DFT results

pre-perovskite PbTiO3 (I4/m) by hybrid DFT (HSE06) → calculated min. direct gap 3.61 eV, calculated band gap with SOC 3.56 eV, D_calc 6.80 g/cm³, energy relative to the most stable decomposition products -18 meV atom⁻¹; vs lab value: PbTiO3 (P4mm): density = 7.9 g/cm³ (single crystal)
AgSn2Se3 (Immm) by r²SCAN+rVV10 → formation enthalpy -0.37 eV atom⁻¹
BeGa2SiN4 (I-42m) by DFT (r2SCAN) → magnetic moment 0.00 μB per atom
potassium tetraselenoantimonate (K3SbSe4) (I-43m) by r²SCAN+rVV10 → modulus of rigidity 4 GPa, modulus of elasticity in tension 11 GPa